First-principles data

We ran RPBE on a Si dangling bond (backed by three O) near the interface of SiO2 on Si0.75Ge0.25(110) strained to Si (4.3 Å into the amorphous SiO2 from interface 2, total charge 0, reaction: Si-H + HCl → Si-Cl + H2) (remark: one path at one site in one model; the reactants have a lower arrangement; not checked against measurements) and found that its initial state (IS) energy with the noninteracting neutral passivated defect and HCl gas molecule as the reference is 1.99 eV.